DFT results

Within DFT (r2SCAN), W3Mo5N8 (space group P-6m2) (at 5 GPa) is found to have a lattice constant a of 2.834 Å, a lattice constant c of 22.90 Å, a density of 11.92 g/cm³, a mean distance to the nearest neighbour of 2.151 Å, a shortest distance from Mo to its first shell of neighbours of 2.129 Å and a longest distance from Mo to its first shell of neighbours of 2.206 Å.
the indium copper oxide InCuO (space group C2/c) was studied in DFT (PBEsol), where its lattice constant a equals 6.791 Å, its lattice constant c equals 9.976 Å, its density equals 6.031 g/cm³, its mean distance to the nearest neighbour equals 1.993 Å and its β of the conventional cell equals 104.4 °.